Simulation summary

When the InGaN2(100) surface (space group No. 33) is calculated with r²SCAN, the IP is 5.43 eV.

When a Ge-on-Al substitution in CdAlSbSe (space group No. 160) is calculated with a hydrogen-like model (on r2SCAN's band mass) (remark: a hydrogen-like estimate), the HSE06 donor charge transition level below the conduction band minimum is 0.02 eV and the deepest defect energy level above the VBM or below the CBM, whichever is closer (DFT-HSE06) is 0.02 eV.

When Co23Rh24AuAs24 (space group Pm) is calculated with r²SCAN, the cell volume per atom is 13.1 Å³/atom.

We ran r2SCAN+rVV10 on ZnAl2S4 (space group Fd-3m) and found that its bulk modulus is 97 GPa.

We ran r²SCAN on interstitial C in Ti6CO2 (space group No. 162) and found that its binding energy of a single interstitial C atom is 1.77 eV, its partial atomic volume of a single added C atom is 3.6 Å^3 and its change in total magnetic moment of the cell on adding one C atom is 0.00 μB.

We ran r²SCAN on La2W3O12 (space group No. 15) and found that its magnetic moment is 0.00 μ_B/atom.

We ran r²SCAN on the AuCu3-type YPd3(111) surface and found that its r2SCAN-calculated hydrogen adsorption energy ΔE_H is -0.89 eV, its r2SCAN-calculated sulfur adsorption energy ΔE_S is -2.11 eV and its E_ads(H) − E_ads(S) (r2SCAN) is 1.21 eV.

When Fe5Si (space group P-3m1) is calculated with r²SCAN, the bulk modulus is 175 GPa.

When Ca3GeN3 (space group No. 148) is calculated with r2SCAN+rVV10, the magnetic moment is 0.00 μ_B/atom.

We ran r²SCAN on LiCu3TiTe4 (space group P-43m) and found that its lowest antisite pair formation energy is 0.58 eV.

We ran r2SCAN+rVV10 on the Ho3AlC3(102) surface (space group No. 51) and found that its E_vac − EF is 2.86 eV.

When the (11-23) surface of Sb4SeS2 (space group R-3m) is calculated with r2SCAN+D4, the surface energy σ is 0.41 J/m².